Simulation summary

formula & symmetry & functional & density [g/cm³] & mean distance to the nearest neighbour [Å] & lattice constant a [Å] & lattice constant c [Å] & mean distance from Cu to its 12 nearest neighbours [Å] & mean distance from Ni to its 12 nearest neighbours [Å] \\
\hline
Ti-Cu-Ni compound Ti$_{12}$CuNi$_{3}$ & I4/mmm & r2SCAN meta-GGA & 5.534 & 2.663 & 5.915 & 13.96 & 2.738 & 2.726 \\